First-principles data

amorphous form of InGaZnO₄, O atom (neighbours Ga at 1.82 Å (which has 4 O), Zn at 1.90 Å (4 O), Zn at 1.92 Å (3 O); 2.51 Å from the defect) at an O vacancy holding two H (charge +1; as two H on metals; the missing O was bonded to 3 In and 1 Zn; nearest metals Zn at 1.7 Å, In at 2.3 Å, In at 2.3 Å, In at 2.5 Å and Zn at 3.0 Å); LAK on r²SCAN geometries (remark: a learned potential made the glass; the structure isn't a minimum in HSE06; this form is never the stable one in HSE06); isotropic component of the ¹⁷O hyperfine tensor -31.0 MHz; ¹⁷O hyperfine tensor eigenvalue closest to zero -20.5 MHz; ¹⁷O hyperfine principal value (intermediate in magnitude) -21.0 MHz; principal ¹⁷O HFCC (largest in magnitude) -51.5 MHz